Simulation summary

Y9In3O2 (space group P-3m1), +1.8% shear strain between [11-20] and [1-100]; optB88-vdW; density of states within about 0.4 eV of the Fermi level 0.801 states/eV per atom
Ti2CrCN2 (space group Fmm2); r2SCAN; density of states within about 0.4 eV of the Fermi level 0.277 states/eV per atom; largest spin moment on one atom 2.291 μB